{"formula": "CH₃C(CH₂)OH on the Al/Cu-terminated η2-CuAl(001) surface, with a the longest and b the shortest cell axis", "xc": "detailed balance with unit sticking on RPBE//rev-vdW-DF2", "remark": "the same calculation in rev-vdW-DF2 missed its lab check on binding energies", "log10 of the desorption rate constant in s⁻¹ (200 °C)": 10.4, "log10 of the desorption rate constant in s⁻¹ (300 °C)": 11.7, "log10 of the desorption rate constant in s⁻¹ (400 °C)": 12.7}